Computed values

Task: estimate the r²SCAN+rVV10 result for the reaction C(CH3)3* → H* + CH2C(CH3)2(g) (β-hydride elimination; the group's β H atom goes to a surface Si atom that is two bonds from its site) at the two atoms of one dimer (Si-C(CH3)3 and Si-H) on otherwise clean Si(001)-2×1 (2.36 nm² cell).
Answer: ZPE contribution to the activation energy -0.18 eV

Task: estimate the r²SCAN+rVV10 result for the reaction BH2* → BH* + H* (decomposition of an adsorbed fragment; the group's H moves to a surface Si atom that is three or more bonds from its site, and its B atom bonds to a surface Si atom that is two bonds from its site) at the two atoms of one dimer (Si-BH2 and Si-H) on otherwise clean Si₀.₅Ge₀.₅(001)-(2×1) coherently strained to Si (−2.0% strain) (2.36 nm² supercell) (remark: one random arrangement of the alloy; the surface rearranged as it relaxed).
Answer: ZPE contribution to the activation energy -0.13 eV

Task: estimate the r²SCAN+rVV10 result for the reaction O-Mo(NtBu)2(NMe2)* + NH3 → O-Mo(NtBu)2(NH2)* + HNMe2 (co-reactant's ligand exchange; following O-H* + Mo(NtBu)2(NMe2)2 → O-Mo(NtBu)2(NMe2)* + HNMe2; the grafted Mo is bonded to one O of the surface) on α-cristobalite SiO2(101) with 4.9 single silanols per nm² (1.63 nm² cell).
Answer: ZPE correction to the activation barrier, relative to the adsorbed state -0.12 eV, zero-point energy correction to the transition-state energy relative to the separated reactants -0.01 eV, ZPE correction to the adsorption energy of the unreacted adsorbed state 0.10 eV and change in the reaction energy on including ZPE, for separated reactants going to separated products 0.04 eV

Q: What does r²SCAN+rVV10 give for the reaction SiH2Cl2(g) → SiHCl2* + H* (dissociative adsorption; SiHCl2 goes to the C atom and H to the Si atom) at two bonded surface atoms (bare Si and bare C) on otherwise H-covered 4H-SiC(11-20) (1.07 nm² cell)?
A: The ZPE correction to the activation barrier, relative to the adsorbed state is 0.01 eV, the zero-point energy correction to the transition-state energy relative to the separated reactants is 0.02 eV, the ZPE correction to the adsorption energy of the unreacted adsorbed state is 0.02 eV and the ZPE contribution to the overall reaction energy, from the separated reactants to the product is 0.09 eV.

Q: What does r²SCAN+rVV10 give for the ligand transfer F* + Si(CH3)4 → CH3* + SiF(CH3)3, which hands CH3 to a top Hf atom (originally bonded to 5 F and 3 O) on fluorinated (-111) facet of m-HfO₂ carrying 18.3 F per square nanometre (1.31 nm² supercell) (remark: other bonds change too; the starting site has a lower form; the surface is metastable, as it has a lower form)?
A: The ZPE correction to the activation energy from the adsorbed state is -0.01 eV and the zero-point energy correction to the transition-state energy, relative to the separated reactants is 0.03 eV.

Q: What does r²SCAN+rVV10 give for the ligand transfer F* + AlCl(CH3)2 → CH3* + AlFCl(CH3), which hands CH3 to a top Al atom (originally bonded to 4 F and 2 O) on amorphous AlOF (1.39 nm² cell) (remark: one site of one small amorphous model; other bonds change too; the starting site has a lower form)?
A: The ZPE correction to the activation energy from the adsorbed state is 0.02 eV and the ZPE correction to the adsorption energy before reaction is 0.05 eV.

Q: What does r²SCAN+rVV10 give for the reaction SiH3CH3(g) → SiH2CH3* + H* (dissociative adsorption; SiH2CH3 goes to the Si atom and H to the Ga atom) at the two atoms of one dimer (bare Si and bare Ga) on clean Si(001)-(2×1) surface (2.36 nm² supercell)?
A: The ZPE correction to the activation barrier, relative to the adsorbed state is -0.05 eV, the zero-point energy correction to the transition-state energy relative to the separated reactants is -0.02 eV, the ZPE correction to the adsorption energy of the unreacted adsorbed state is 0.03 eV and the ZPE contribution to the overall reaction energy, from the separated reactants to the product is 0.00 eV.

Q: What does r²SCAN+rVV10 give for the reaction Cu(acac)2 → Cu(acac)* + acac* (dissociative adsorption) on clean Mo(110) (1.12 nm² supercell) (remark: crowded by its periodic images; the saddle covers only a later part of the step; the saddle may be that of another motion)?
A: The ZPE correction to the activation barrier, measured from the start of the path is -0.01 eV and the zero-point energy correction to the transition-state energy relative to the separated reactants is -0.11 eV.

Q: What does r²SCAN+rVV10 give for the reaction In (adatom) + Ga (top layer) → In (top layer) + Ga (adatom) (an adatom's exchange into the top layer) on clean (10-10) surface of GaN (1.32 nm² supercell)?
A: The ZPE contribution to the activation energy is -0.03 eV and the ZPE correction to the reaction energy is -0.01 eV.

Task: estimate the r²SCAN+rVV10 result for the reaction SiH2Cl2(g) → SiHCl2* + H* (dissociative adsorption) at the two atoms of one dimer (bare Ge and bare Ge) on clean Ge₀.₈₇₅Sn₀.₁₂₅(001)-(2×1) surface of a layer commensurate with the germanium lattice (−1.9% in-plane strain) (2.56 nm² supercell) (remark: one random arrangement of the alloy).
Answer: ZPE correction to the activation barrier, relative to the adsorbed state -0.04 eV, zero-point energy correction to the transition-state energy relative to the separated reactants -0.04 eV, ZPE correction to the adsorption energy of the unreacted adsorbed state 0.00 eV and ZPE contribution to the overall reaction energy, from the separated reactants to the product 0.00 eV

Task: estimate the r²SCAN+rVV10 result for the reaction H* + H* → H2(g) (recombinative desorption) at two neighbouring top atoms (Ga-H and Ga-H) on H-covered GaN(0001) surface (0.75 ML H coverage, 1.05 nm² surface cell).
Answer: ZPE contribution to the activation energy -0.08 eV and ΔE_ZPE of the reaction, with the products at infinite separation -0.14 eV

Task: estimate the r²SCAN+rVV10 result for the reaction PH3(g) → PH2* + H* (dissociative adsorption; PH2 goes to the Ga atom and H to the As atom) at a threefold atom at the trench's edge and the dimer atom that it bears (bare Ga and bare As) on clean GaAs(001)-β2(2×4) (2.55 nm² cell).
Answer: ZPE correction to the activation barrier, relative to the adsorbed state -0.11 eV, zero-point energy correction to the transition-state energy relative to the separated reactants -0.03 eV, ZPE correction to the adsorption energy of the unreacted adsorbed state 0.07 eV and ZPE contribution to the overall reaction energy, from the separated reactants to the product 0.03 eV

Task: estimate the r²SCAN+rVV10 result for the etch step (*N)2(*NH)SiF + H2O(g) → (*N)(*NH)SiF(OH) + *NH (H2O breaking the Si-N back bond (to *N)) on beta-Si₃N₄ (0001) surface bearing 6.0 NH₂ and 6.0 NH per nm² (1.50 nm² supercell).
Answer: ZPE correction to the activation energy from the adsorbed state -0.06 eV, zero-point energy correction to the transition-state energy, relative to the separated reactants 0.01 eV, ZPE correction to the adsorption energy before reaction 0.07 eV and ZPE(product) − ZPE(separated reactants) 0.10 eV

Task: estimate the r²SCAN+rVV10 result for the etch step (*NH)(*O)SiF2 + HF(g) + H2O(g) → (*O)SiF3···*NH2 + H2O(g) (HF adding across the Si-N back bond, with H2O as the proton's relay; once the site has reacted with 1 HF) on a-Si₂N₂O (1.7 NH₂ nm⁻², 3.4 OH nm⁻², 3.4 NH nm⁻²) (Si site with initial bond lengths Si–F 1.58 and 1.60 Å, Si–O 1.62 Å, Si–N 1.68 Å, 1.18 nm² cell) (remark: one patch of a glass that a learned potential made; one site of one small amorphous model; the surface is metastable, as it has a lower form).
Answer: zero-point energy correction to the barrier relative to the adsorbed reactant -0.03 eV, ZPE correction to the transition-state energy relative to the separated reactants 0.17 eV and zero-point energy correction to the co-adsorption energy of the two reactant molecules 0.20 eV

Task: estimate the r²SCAN+rVV10 result for the etch step (*Ge)SiI3 + HF(g) + H2O(g) → *GeH + H2O(g) + SiI3F(g) (HF breaking the last Si-Ge back bond, with H2O as the proton's relay) on H/Ge(111) at a coverage of one H on every top-layer Ge atom (cell area 1.25 nm²) (remark: the saddle covers only part of the step).
Answer: zero-point energy correction to the barrier relative to the adsorbed reactant -0.02 eV and ZPE correction to the transition-state energy relative to the separated reactants 0.13 eV

Q: What does r²SCAN+rVV10 give for the reaction H* + H* → H2(g) (recombinative desorption) at neighbouring atoms of two dimers in one row (Si-H and Si-H) on otherwise clean Si₀.₂₅Ge₀.₇₅(001)-(2×1) coherently strained to Si (−3.0% strain) (2.36 nm² supercell) (remark: one random arrangement of the alloy)?
A: The ZPE contribution to the activation energy is -0.10 eV.

Q: What does r²SCAN+rVV10 give for the reaction O-H* + InEt3 → O-InEt2* + C2H6 (first ligand exchange) on hydroxylated wurtzite ZnO(0001), with 5.6 bridging OH per nm² (1.08 nm² cell) (remark: the polar slab has an unscreened field)?
A: The zero-point correction to the activation barrier (from an intermediate) is -0.12 eV, the zero-point energy correction to the transition-state energy relative to the separated reactants is 0.03 eV, the ZPE correction to the adsorption energy of the unreacted adsorbed state is 0.04 eV and the change in the reaction energy on including ZPE, for separated reactants going to separated products is 0.08 eV.

Task: estimate the r²SCAN+rVV10 result for the etch step *AlCl2 + *Cl → AlCl3(g) (the Al is an adatom, and takes Cl from the terrace) on Al(111) bearing 5.4 terrace Cl per nm² (1.10 nm² supercell).
Answer: zero-point-energy contribution to the activation barrier -0.01 eV

Task: estimate the r²SCAN+rVV10 result for the etch step *CoI + *I → CoI2(g) (the Co is an adatom, and takes I from the terrace) on Co(0001) bearing 4.8 terrace I per nm² (0.84 nm² supercell) (remark: other bonds change too).
Answer: ZPE correction to the activation energy (from the start of the reaction path) -0.01 eV